Calculated properties

Formula  Functional  Remark  Result
B6As(0001) [R-3m] covered by Mg2SiO4(101) [Pnma], lattice match 2  r2SCAN+rVV10  -  work per unit area to separate the interface into two free surfaces 2.42 J/m^2; shortest nearest-neighbour distance across the interface 1.48 Å; potential step due to the interface dipole -3.11 eV
Pm-3m NiAl(110) on Pnnm CaBr2(110)  r2SCAN+rVV10  this method failed a lab check: work of separation  work per unit area to separate the interface into two free surfaces 0.246 J/m^2
PdAs2(111) [Pa-3] covered by Co(0001) [P63/mmc]  r2SCAN+rVV10  -  work per unit area to separate the interface into two free surfaces 2.78 J/m^2; shortest nearest-neighbour distance across the interface 2.29 Å; work function difference (Co minus PdAs2) 0.144 eV
Pt(111) on La2O3(0001) (A-type sesquioxide structure)  r2SCAN+rVV10  this method failed a lab check: a work of adhesion's change between two substrates  reversible work per unit area to separate the interface into two free surfaces 1.39 J/m^2; work of adhesion Wad (at most 2γ_metal) 1.39 J/m^2; contact angle 110 °
ZrOS(100) [P213] covered by CaS(100) [Fm-3m]  r2SCAN+rVV10  -  work per unit area to separate the interface into two free surfaces 1.37 J/m^2; shortest nearest-neighbour distance across the interface 2.41 Å; potential step due to the interface dipole -0.150 eV
Im-3m Fe(100) on P63/m Si3N4(10-10)  r2SCAN+rVV10  this method failed a lab check: work of separation  work per unit area to separate the interface into two free surfaces 2.81 J/m^2
Au(111) deposited on V2C(110) (ζ-Fe2N type)  r2SCAN+rVV10  -  reversible work per unit area to separate the interface into two free surfaces 3.08 J/m^2; work of adhesion Wad (at most 2γ_metal) 2.45 J/m^2; contact angle 0 °; separation between the metal and substrate slabs 1.80 Å
BN(111)B [F-43m] covered by Ti2AlC(0001) [P63/mmc], lattice match 3  r2SCAN+rVV10  this method failed a lab check: work of separation  work per unit area to separate the interface into two free surfaces 4.58 J/m^2
Fe(100) [Im-3m] covered by TaB2(10-12) [P6/mmm]  r2SCAN+rVV10  -  work per unit area to separate the interface into two free surfaces 4.28 J/m^2; shortest nearest-neighbour distance across the interface 2.02 Å; work function difference (TaB2 minus Fe) 0.287 eV
HfN(100) [Fm-3m] covered by Hf(10-10) [P63/mmc]  r2SCAN+rVV10  -  work per unit area to separate the interface into two free surfaces 3.34 J/m^2; shortest nearest-neighbour distance across the interface 2.35 Å; work function difference (Hf minus HfN) 1.61 eV
WS2(0001) [P63/mmc] covered by BN(0001) [P63/mmc], lattice match 2  r2SCAN+rVV10  -  work per unit area to separate the interface into two free surfaces 0.372 J/m^2; shortest nearest-neighbour distance across the interface 3.23 Å; potential step due to the interface dipole -0.155 eV
Pbam PbZrO3(001) on Pnma SrZrO3(010)  r2SCAN+rVV10  -  work per unit area to separate the interface into two free surfaces 2.78 J/m^2; shortest nearest-neighbour distance across the interface 2.07 Å; potential step due to the interface dipole 1.68 eV
SnO2(100) [P42/mnm] covered by V3B2(201) [P4/mbm]  r2SCAN+rVV10  this method failed a lab check: work of separation  work per unit area to separate the interface into two free surfaces 3.74 J/m^2
CdSiAs2(110) [I-42d] covered by CaS(100) [Fm-3m]  r2SCAN+rVV10  -  work per unit area to separate the interface into two free surfaces 0.526 J/m^2; shortest nearest-neighbour distance across the interface 2.28 Å; potential step due to the interface dipole -1.60 eV
Fm-3m CaSe(100) on R-3m KDyS2(10-14)  r2SCAN+rVV10  -  work per unit area to separate the interface into two free surfaces 1.05 J/m^2; shortest nearest-neighbour distance across the interface 2.82 Å; potential step due to the interface dipole 0.271 eV
Pm-3m SrMg(110) on Fd-3m MgAl2O4(110)  r2SCAN+rVV10  this method failed a lab check: work of separation  work per unit area to separate the interface into two free surfaces 1.51 J/m^2
Fm-3m Pt(111) on P63/mmc Co(10-10), fit 2  r2SCAN+rVV10  -  work per unit area to separate the interface into two free surfaces 4.82 J/m^2; shortest nearest-neighbour distance across the interface 2.48 Å; work function difference (Pt minus Co) 1.03 eV
Fm-3m SrCl2(111) on R-3m CdCl2(0001)  r2SCAN+rVV10  -  work per unit area to separate the interface into two free surfaces 0.143 J/m^2; shortest nearest-neighbour distance across the interface 3.28 Å; potential step due to the interface dipole 0.0793 eV
KN3(001) [I4/mcm] covered by SrS(100) [Fm-3m]  r2SCAN+rVV10  -  work per unit area to separate the interface into two free surfaces 0.496 J/m^2; shortest nearest-neighbour distance across the interface 2.74 Å; potential step due to the interface dipole 0.231 eV
CoAl(110) deposited on Mo2C(111) (ζ-Fe2N type)  r2SCAN+rVV10  -  reversible work per unit area to separate the interface into two free surfaces 3.30 J/m^2; work of adhesion Wad (at most 2γ_metal) 3.30 J/m^2; contact angle 76.6 °; separation between the metal and substrate slabs 1.70 Å
V(110) [Im-3m] covered by BaNbO3(110) [Pm-3m], lattice match 2  r2SCAN+rVV10  -  work per unit area to separate the interface into two free surfaces 2.85 J/m^2; shortest nearest-neighbour distance across the interface 1.89 Å; work function difference (BaNbO3 minus V) -2.25 eV
P-31m Ta2N(0001) on Pmc21 AlGaN2(010) [wurtzite (10-10)], fit 2  r2SCAN+rVV10  this method failed a lab check: work of separation  work per unit area to separate the interface into two free surfaces 4.19 J/m^2
Fm-3m CaTe(100) on P63/m PrBr3(11-20)  r2SCAN+rVV10  -  work per unit area to separate the interface into two free surfaces 0.151 J/m^2; shortest nearest-neighbour distance across the interface 3.16 Å; potential step due to the interface dipole -0.272 eV
Ta5Ge3(101) [I4/mcm] covered by Pt(111) [Fm-3m]  r2SCAN+rVV10  -  work per unit area to separate the interface into two free surfaces 5.39 J/m^2; shortest nearest-neighbour distance across the interface 2.48 Å; work function difference (Pt minus Ta5Ge3) 1.81 eV
ZrOS(100) [P213] covered by RbH(100) [Fm-3m]  r2SCAN+rVV10  -  work per unit area to separate the interface into two free surfaces 1.27 J/m^2; shortest nearest-neighbour distance across the interface 1.99 Å; potential step due to the interface dipole -1.70 eV
Ir(110) [Fm-3m] covered by Rh(110) [Fm-3m], lattice match 2  r2SCAN+rVV10  -  work per unit area to separate the interface into two free surfaces 6.75 J/m^2; shortest nearest-neighbour distance across the interface 2.70 Å; work function difference (Rh minus Ir) -0.518 eV
GaN(10-10) [P63mc] covered by Mg(10-10) [P63/mmc]  r2SCAN+rVV10  this method failed a lab check: work of separation  work per unit area to separate the interface into two free surfaces 2.20 J/m^2
BaMg2Sb2(0001) [P-3m1] covered by Pt(111) [Fm-3m]  r2SCAN+rVV10  this method failed a lab check: work of separation  work per unit area to separate the interface into two free surfaces 2.28 J/m^2
PdGa(110) [P213] covered by Pt(110) [Fm-3m]  r2SCAN+rVV10  -  work per unit area to separate the interface into two free surfaces 4.27 J/m^2; shortest nearest-neighbour distance across the interface 2.49 Å; work function difference (Pt minus PdGa) 1.04 eV
CoSi(100) [P213] covered by NbSe2(0001) [P63/mmc], lattice match 2  r2SCAN+rVV10  -  work per unit area to separate the interface into two free surfaces 1.38 J/m^2; shortest nearest-neighbour distance across the interface 2.32 Å; work function difference (NbSe2 minus CoSi) 1.20 eV
RbF(100) [Fm-3m] covered by BaO(100) [Fm-3m]  r2SCAN+rVV10  -  work per unit area to separate the interface into two free surfaces 0.713 J/m^2; shortest nearest-neighbour distance across the interface 2.79 Å; potential step due to the interface dipole 0.720 eV
PbI2(0001) [P63mc] covered by Al(100) [Fm-3m]  r2SCAN+rVV10  this method failed a lab check: work of separation  work per unit area to separate the interface into two free surfaces 0.241 J/m^2